{"formula": "Nb3AsP2", "sg": "No. 8", "case": "+2.25% isotropic strain within the (001) plane", "xc": "PBE", "V/N [Å^3/atom]": 17.0}
{"formula": "Mn2Fe2PtNi3", "sg": "Amm2", "case": "+1% uniaxial strain along [100]", "xc": "PET-OMat-S (machine-learned potential)", "V/N [Å^3/atom]": 12.5}
{"formula": "IrPtCu2Al8", "sg": "C222", "xc": "r2SCAN", "N(E) within ~0.4 eV of EF [states/eV per atom]": 0.365}
{"formula": "In6Se7", "sg": "P21/m", "xc": "PET-MAD-S 1.6 (machine-learned potential)", "compression modulus [GPa]": 39}
{"formula": "cubic SZO", "sg": "No. 221", "xc": "HSE06", "calculated band gap Eg [eV]": 4.90}
{"formula": "In3Cu5O4", "sg": "No. 8", "xc": "PBE+D3(BJ)", "remark": "doubtful: it includes the strain energy of another functional's geometry", "E_form [eV atom⁻¹]": -0.36}
{"formula": "Na3AsS4", "sg": "P-421c", "xc": "PBEsol", "calculated band gap Eg [eV]": 1.43}
{"formula": "potassium peroxide", "sg": "No. 189", "xc": "MACE-MPA-0+D3(BJ) (machine-learned potential)", "E_form [eV atom⁻¹]": -1.30, "experimental value": "K2O2 (Cmce): formation enthalpy -495.8 kJ/mol (298 K)"}
{"formula": "TaVF", "sg": "Cm", "case": "+3% biaxial strain in the (001) plane", "xc": "LDA", "calculated band gap Eg [eV]": 0.00}
{"formula": "MgAg6P4", "sg": "No. 187", "xc": "r2SCAN", "N(E) within ~0.4 eV of EF [states/eV per atom]": 0.307}
{"formula": "Li7NbO6", "sg": "R3", "case": "+2% biaxial strain in the (0001) plane", "xc": "PBE", "hole effective mass mh* harmonically averaged over directions [m_0]": 1.221}
{"formula": "TaSnSe4", "case": "nanosheet, +1% in-plane biaxial strain", "xc": "PBEsol", "N(E) within ~0.2 eV of EF [states/eV per atom]": 0.454}
{"formula": "TiSiC2", "sg": "No. 156", "xc": "PBE", "E_form [eV atom⁻¹]": -0.18}
{"formula": "Ag2MgHgAs2S6", "sg": "No. 1", "case": "-1.5% [100] uniaxial strain", "xc": "r2SCAN", "remark": "doubtful", "hole effective mass mh* harmonically averaged over directions [m_0]": 1.097}
{"formula": "wurtzite beryllium telluride", "sg": "No. 186", "case": "+0.75% [11-20] uniaxial strain", "xc": "PET-OMat-S (machine-learned potential)", "V/N [Å^3/atom]": 22.8}
{"formula": "InGaPAs", "sg": "No. 156", "xc": "HSE06@PBE", "calculated band gap Eg [eV]": 0.74}